Relaxed structures from a DFT study of Y on Hf's site near the interface of amorphous HfO2 on amorphous InGaZn4O7

They can include metastable forms and reference structures, such as a clean host or a free molecule. Learned potentials proposed many of the starting structures, and made any amorphous part.

A periodic cell (Ga22Hf79In22O314YZn88, charge +1), relaxed in HSE06:
526
Lattice="11 11 0 -11 11 0 0 0 26.5684" pbc="T T T"
O -6.616 8.602 0.135
O 4.377 8.617 0.12
O -0.056 7.114 0.549
O -0.05 18.127 0.537
O 2.94 17.476 0.643
O 2.938 6.48 0.65
In 1.525 2.497 0.827
O -1.281 20.509 0.84
O -4.233 8.961 0.918
O 6.766 8.963 0.905
O -1.288 9.493 0.887
In 1.475 13.507 0.857
Zn 0.189 21.779 1.026
Zn -3.661 7.095 1.107
Zn 0.157 10.786 1.056
Zn -3.657 18.099 1.104
O -4.839 5.54 1.313
O -4.832 16.548 1.329
O 1.309 4.457 1.435
Zn -8.146 8.369 1.438
Zn 2.859 8.368 1.444
Zn -5.088 12.782 1.427
Zn 5.9 12.781 1.421
O 1.863 9.966 1.485
O -5.836 10.969 1.531
O 5.155 10.971 1.508
O 1.294 15.468 1.476
O -9.156 9.948 1.583
In -3.017 10.498 1.578
In 7.983 10.5 1.554
O -0.104 1.586 1.984
Zn 4.42 6.036 1.969
O -0.127 12.577 2.026
Zn 4.414 17.024 1.964
Zn -0.832 7.917 2.184
Zn -7.675 11.05 2.184
Zn 3.319 11.063 2.171
Zn -0.824 18.927 2.171
O -3.174 12.416 2.304
O 7.839 12.425 2.257
Zn -5.461 9.142 2.514
Zn 5.534 9.146 2.495
O -8.351 12.864 2.459
O 2.632 12.868 2.478
O -5.576 14.212 2.605
O 5.409 14.216 2.592
Ga -1.676 2.352 2.729
O -2.097 4.111 2.671
Zn -4.077 4.358 2.693
O -2.097 15.112 2.681
Zn -4.075 15.367 2.704
O -2.569 7.226 2.781
Ga -1.691 13.352 2.767
O -2.558 18.236 2.773
O -6.769 7.804 2.868
O 4.228 7.808 2.875
Zn 1.48 5.157 3.186
Zn 1.483 16.163 3.223
O 3.458 5.412 3.598
O -3.95 9.942 3.58
O 7.054 9.949 3.562
O 3.464 16.417 3.616
Zn 0.997 1.831 3.7
O 0.122 6.487 3.655
Zn 0.994 12.846 3.728
In -7.252 14.213 3.729
In 3.75 14.202 3.74
O 0.12 17.493 3.659
O -0.737 9.151 3.926
O -0.738 20.159 3.908
O -7.006 10.565 4.029
O 3.982 10.577 4.022
In -1.946 5.683 4.114
In -1.945 16.692 4.116
O 1.733 3.516 4.414
Zn -2.784 8.644 4.409
Zn 8.21 8.65 4.402
Zn -5.213 11.229 4.394
Zn 5.784 11.192 4.415
O 1.744 14.524 4.445
O -1.029 1.867 4.472
O -1.032 12.872 4.501
O -3.895 4.86 4.619
Ga 3.617 7.033 4.604
O 2.19 8.343 4.586
O -3.896 15.873 4.624
Ga 3.637 18.054 4.582
O 2.191 19.332 4.603
Zn -0.853 10.933 4.711
Zn 10.133 10.931 4.71
Ga 0.41 7.928 4.775
Ga 0.4 18.939 4.77
O -5.984 13.072 5.04
O 5.029 13.062 5.045
O -9.725 11.293 5.093
O 1.277 11.294 5.097
Ga -8.267 10.018 5.174
Ga 2.735 10.019 5.177
Zn -4.63 14.361 5.487
Zn 6.377 14.352 5.49
O -2.71 7.172 5.664
O -5.941 7.38 5.694
O 5.047 7.378 5.703
O -2.715 18.183 5.659
Zn 1.055 4.663 5.893
O -0.947 4.94 5.851
Zn 1.049 15.664 5.925
O -0.95 15.944 5.854
Zn -1.427 3.039 6.078
Zn -4.467 6.133 6.07
O -2.096 10.432 6.106
O 8.909 10.42 6.115
Zn -1.428 14.049 6.096
Zn -4.474 17.142 6.072
O 2.382 6.071 6.231
O 2.369 17.066 6.298
O 6.011 10.82 6.403
O -4.989 10.86 6.389
Ga 1.185 1.33 6.649
O 0.095 7.92 6.58
O 0.07 18.921 6.571
Zn -5.633 8.988 6.73
Ga 1.202 12.322 6.66
O -3.229 13.424 6.74
O 7.78 13.403 6.743
Zn 5.319 8.944 6.828
Zn -6.334 12.321 6.774
Zn 4.691 12.293 6.777
O 0.466 2.975 6.92
O -7.695 9.491 6.882
O 3.276 9.483 6.896
Ga -3.312 11.518 6.934
O 0.467 13.962 6.928
O -5.641 15.497 6.886
O 5.382 15.507 6.897
Ga 7.683 11.487 6.955
In -1.521 6.542 7.309
Zn -0.824 9.556 7.326
In -1.538 17.549 7.308
O -8.15 12.116 7.403
O 2.874 12.108 7.404
Zn -0.822 20.553 7.359
Zn 3.715 5.309 7.466
Zn 2.023 7.66 7.546
Zn 3.719 16.284 7.477
Zn 1.973 18.629 7.558
O 0.125 0.275 7.727
O 0.154 11.248 7.726
O -3.337 5.5 7.989
O -3.373 16.531 7.977
O -4.649 8.331 8.334
O 6.283 8.328 8.424
In 6.612 14.637 8.417
In -4.425 14.673 8.424
Ga -8.331 10.442 8.46
Ga 2.682 10.44 8.497
O -5.776 13.039 8.516
O 5.271 13.007 8.513
Zn 0.638 3.876 8.716
O -0.325 5.561 8.745
O -1.635 8.382 8.707
O -3.301 11.264 8.743
Zn 0.651 14.868 8.719
O -0.317 16.554 8.711
O 3.508 6.864 8.779
O 7.711 11.241 8.765
O -1.616 19.39 8.756
O 1.466 20.069 8.837
O 2.598 4.144 8.92
O 1.5 9.055 8.895
O 2.622 15.128 8.89
O 3.499 17.875 8.866
Zn 3.345 13.341 9.198
Zn -7.69 13.357 9.228
Zn -6.354 8.339 9.418
Ga 0.27 0.907 9.454
Ga 0.273 11.901 9.454
In -4.224 6.431 9.599
O -6.784 10.239 9.567
O 4.215 10.24 9.631
Zn -5.241 11.531 9.572
Zn 5.778 11.509 9.623
In -4.269 17.489 9.588
Zn 4.566 8.301 9.667
O -0.29 2.574 9.835
In -3.323 9.345 9.773
In 7.708 9.338 9.834
O -8.93 11.752 9.832
O 2.075 11.781 9.825
O -0.294 13.57 9.816
O 5.38 15.882 10.025
O -5.641 15.928 10.055
In -0.132 8.904 10.21
In -0.075 19.934 10.276
In 3.308 5.532 10.431
O -0.872 10.852 10.371
O 10.149 10.89 10.438
Zn -2.755 12.352 10.431
Zn 8.312 12.358 10.445
O -3.655 14.117 10.393
O 7.413 14.119 10.411
In 3.334 16.47 10.432
Ga -0.726 16.912 10.436
Ga -0.721 5.891 10.481
O -4.927 7.955 10.819
O -2.567 17.113 10.844
O -2.563 6.089 10.906
O 6.241 8.038 10.93
O 4.09 13.117 11.041
O 0.526 18.108 11.038
O 0.467 7.147 11.087
O -4.116 10.983 11.08
O 6.967 11.019 11.127
O -6.973 13.116 11.08
Zn 5.61 14.344 11.351
Zn -5.456 14.356 11.363
O -2.105 8.869 11.451
In -7.61 10.986 11.499
In 3.363 11.027 11.543
O -2.003 19.873 11.511
O 3.736 7.321 11.587
Zn -2.582 15.265 11.594
Zn -2.535 4.241 11.672
O -0.518 4.531 11.73
O -0.583 15.551 11.689
Zn -0.206 2.583 11.794
Zn -0.229 13.624 11.773
O -9.338 9.747 11.858
O 1.618 9.936 11.986
O 2.404 4.689 12.148
Zn 2.024 8.069 12.075
O 2.305 15.614 12.067
O 3.735 17.856 12.099
Zn 2.075 18.887 12.08
Zn -1.57 10.608 12.212
Zn 9.382 10.62 12.285
O -1.921 12.595 12.273
O 9.108 12.607 12.371
Zn 2.77 13.688 12.41
Zn -2.718 7.404 12.535
Ga -5.815 7.941 12.5
O -6.284 9.702 12.529
Zn -8.275 13.639 12.49
Zn -2.759 18.384 12.484
Ga 5.17 8.037 12.567
O 4.781 9.84 12.612
Zn -4.665 10.787 12.937
O 1.016 1.691 12.994
Zn 6.434 10.86 12.985
O 1.039 12.881 12.99
Zn 0.58 16.446 13.021
Zn 0.648 5.485 13.057
O -5.854 14.99 13.187
O 5.198 15.017 13.162
O 6.496 7.032 13.415
O -4.492 7.056 13.438
Zn -9.931 10.742 13.462
O -7.232 11.882 13.466
O 3.781 12.022 13.464
O -2.837 15.091 13.519
O -2.768 4.13 13.602
Zn 3.529 16.121 13.591
O 1.449 7.21 13.703
Zn 1.029 10.916 13.698
O 1.367 18.173 13.744
Zn 3.467 4.933 13.805
O -4.477 12.603 13.79
Ga -2.757 13.258 13.832
O -1.49 17.67 13.831
O -1.511 6.759 13.911
O -0.809 9.996 13.862
O 6.644 12.653 13.89
Zn -4.477 5.105 13.989
Ga 8.374 13.308 13.968
Zn -4.53 16.093 13.958
O -0.78 21.002 13.954
Zn -0.234 8.151 14.29
O -3.856 9.605 14.298
O 7.214 9.598 14.297
Zn -0.309 19.097 14.33
O 2.942 3.119 14.445
O 2.992 14.259 14.407
O -0.03 4.489 14.647
O 4.51 8.228 14.65
Zn 4.082 10.328 14.59
O -0.047 15.287 14.588
Zn -6.973 10.301 14.661
Hf -6.204 13.243 14.717
Hf 4.858 13.293 14.682
O -6.54 8.306 14.751
O 2.198 9.808 14.917
O -8.96 9.889 14.957
Hf 1.177 13.744 14.989
Y 0.926 2.671 15.096
O -1.735 12.517 15.164
Hf -1.755 16.22 15.241
O -1.447 1.647 15.272
Hf 2.592 18.706 15.331
Hf -1.711 5.336 15.353
Hf 2.57 7.779 15.376
Hf -2.264 10.352 15.367
O 3.099 16.795 15.423
O 3.103 5.825 15.466
Hf 6.505 7.847 15.503
Hf -4.489 7.894 15.53
Hf 8.759 10.252 15.457
O -3.752 5.938 15.631
O 0.955 11.924 15.621
O -3.753 16.898 15.585
O 4.792 11.739 16.018
O -5.898 14.81 16.043
O 5.113 14.827 16.043
O 0.638 7.945 16.118
O -2.56 8.391 16.147
O -6.252 11.712 16.069
O -2.521 19.325 16.13
O -2.839 14.745 16.186
O 0.641 18.977 16.165
O -2.782 3.794 16.252
O 7.592 11.522 16.506
O -0.736 10.018 16.586
O -3.467 11.456 16.581
O -9.795 12.044 16.652
O 1.847 14.361 16.821
O -0.762 20.961 16.79
Hf -9.741 9.974 16.933
Hf 1.314 10.318 16.864
O 1.848 3.502 16.952
O -5.662 6.572 17.022
O 5.377 6.601 16.991
O -5.139 9.105 17.049
O 5.887 9.142 16.967
O -1.229 16.974 16.992
O -8.079 8.719 17.122
Hf 3.388 15.683 17.137
Hf 3.405 4.738 17.156
O -1.212 6.077 17.174
O 2.909 8.781 17.17
Hf -2.271 13.08 17.203
Hf 8.734 13.102 17.277
Hf -4.386 15.727 17.349
Hf -4.41 4.742 17.377
Hf -0.901 8.083 17.449
Hf 5.849 11.102 17.644
Hf -0.889 18.872 17.557
Hf -5.16 11.08 17.693
O -9.018 11.775 17.862
O -0.767 14.492 18.03
O -0.755 3.582 18.085
O 1.954 11.728 18.081
Hf -6.531 7.93 18.199
Hf 4.487 7.957 18.168
O -0.865 12.025 18.296
O -3.731 13.891 18.331
O 7.215 13.887 18.327
O -0.855 1.085 18.387
O 3.012 6.286 18.42
O 2.948 17.252 18.353
Hf 0.848 2.484 18.527
Hf 0.894 13.313 18.512
O -6.089 15.312 18.506
O 4.861 15.275 18.506
O 0.35 9.4 18.618
O -3.293 16.857 18.71
O 0.543 20.155 18.719
O -3.359 5.851 18.766
O -2.233 8.679 18.938
O 4.738 9.912 18.934
O -2.198 19.66 18.945
O -6.346 9.928 18.977
O -3.539 11.289 19.049
O 7.478 11.327 18.975
O 0.101 17.568 19.12
Hf -1.482 5.199 19.226
O -5.899 12.534 19.224
O 5.079 12.509 19.212
O 2.275 14.82 19.231
Hf -1.452 16.059 19.176
O 2.292 3.834 19.359
O 0.29 6.867 19.364
Hf -1.664 10.628 19.584
Hf 9.294 10.637 19.597
O 5.614 7.439 19.836
O -5.39 7.464 19.848
Hf 4.139 14.246 20.095
Hf -6.779 14.321 20.114
Hf 1.772 16.685 20.073
Hf 1.813 5.702 20.167
Hf -3.364 7.732 20.31
Hf 7.654 7.674 20.295
Hf -3.788 13.012 20.327
Hf 7.145 13.017 20.314
O -2.391 3.665 20.358
Hf 1.04 8.779 20.374
O -2.358 14.617 20.409
O 0.568 2.09 20.512
O -8.628 10.572 20.509
Hf 4.338 10.973 20.543
O 0.615 12.984 20.512
O 2.38 10.31 20.566
Hf -6.616 11.053 20.584
O 2.704 18.603 20.637
Hf 1.186 19.98 20.581
O -0.121 4.717 20.772
O 2.675 7.574 20.772
O -0.085 15.645 20.77
O -2.031 12.126 20.867
O 8.909 12.148 20.869
O -2.055 6.439 20.952
O -2.062 17.378 20.957
O -0.185 21.431 21.044
O -0.15 10.331 21.055
O 5.849 14.427 21.119
O -5.072 14.456 21.129
O 3.314 12.663 21.179
O -7.616 12.782 21.191
O 3.515 16.002 21.182
O 3.588 5.04 21.27
O -2.678 9.528 21.301
O 8.311 9.532 21.276
O 6.135 11.527 21.42
O -4.838 11.559 21.471
Hf -1.081 2.778 21.589
Hf -0.985 13.732 21.593
Hf 4.684 7.35 21.689
Hf -6.332 7.409 21.685
Hf 1.568 11.712 21.844
O 4.707 9.438 21.865
O -6.316 9.479 21.885
Hf -9.405 11.944 21.863
O -0.071 18.995 22.044
O -0.049 7.969 22.066
O -4.324 8.01 22.177
O 6.7 7.983 22.156
O 1.363 16.947 22.304
O 1.379 5.877 22.363
Hf -0.819 5.927 22.506
Hf -0.815 16.874 22.473
O -5.274 5.903 22.626
O 5.768 5.893 22.677
Hf 6.569 10.036 22.703
Hf -4.426 10.056 22.739
O -3.155 13.532 22.709
O 7.837 13.579 22.663
Hf 9.856 9.885 22.837
O 1.68 3.125 22.907
O -9.354 9.676 22.864
Hf -1.124 9.856 22.862
O -0.169 12.154 22.949
O -0.161 1.166 22.987
O 1.591 9.731 23.011
O 1.713 14.261 22.97
Hf -4.457 15.071 23.009
Hf 6.498 15.09 22.976
Hf 2.921 15.697 23.134
O -0.732 3.954 23.225
Hf 2.887 4.588 23.17
O -0.72 14.935 23.223
O -2.754 5.498 23.443
O 3.588 7.307 23.392
Hf 1.565 7.704 23.428
O 3.532 18.254 23.35
O 8.262 10.909 23.545
O -2.733 16.484 23.475
Hf 1.488 18.69 23.47
O -2.729 10.868 23.582
O -6.397 14.479 23.641
O 4.586 14.506 23.637
O -8.479 11.919 23.711
O -2.159 8.246 23.774
O 2.342 11.994 23.787
O -2.19 19.303 23.791
Hf -3.91 7.092 24.106
Hf -3.904 18.088 24.101
O 5.709 11.614 24.219
O -5.281 11.597 24.258
Hf 0.439 2.497 24.532
O -0.031 6.736 24.473
O -4.959 8.9 24.51
O 6.049 8.907 24.491
Hf 0.531 13.469 24.502
O -0.079 17.72 24.472
Hf -3.235 12.503 24.669
Hf 7.704 12.508 24.651
O -0.167 20.635 24.669
O -0.251 9.692 24.757
Zn -1.922 4.168 24.914
O 2.46 5.65 24.853
Hf -9.137 10.444 24.905
Hf -6.916 12.864 24.866
Hf 4.035 12.89 24.851
Zn -1.873 15.139 24.921
O 2.409 16.7 24.853
Hf 1.823 10.426 25.004
O -3.833 14.562 25.002
O 7.142 14.583 24.961
O -1.513 2.111 25.144
O -1.458 13.091 25.128
O -5.422 6.121 25.242
O 2.178 19.453 25.239
O 5.598 6.129 25.275
O 2.122 8.401 25.263
O 2.35 2.905 25.519
Hf -7.116 7.162 25.466
Hf 3.898 7.153 25.475
Hf -1.146 8.098 25.644
O 2.381 13.916 25.599
Hf -1.162 19.111 25.636
O -0.067 4.141 25.74
O 3.652 11.025 25.744
O -7.358 11.025 25.794
O -0.029 15.103 25.752
O -2.816 7.008 25.906
O -2.807 18.007 25.908
O 0.829 0.863 25.993
Hf -5.457 10.176 26.092
Hf 5.539 10.181 26.06
O 0.819 11.882 26.056
O -3.734 11.389 26.331
O 7.265 11.377 26.298
Zn -5.106 15.405 26.283
Zn 5.875 15.4 26.266
Hf 1.084 5.649 26.395
O -5.931 13.618 26.407
O 5.094 13.594 26.372
Hf 1.074 16.63 26.418
